Simulation summary

La2ScMg [Imm2] was studied in r2SCAN meta-GGA, where its enthalpy of formation equals 0.0 eV atom⁻¹.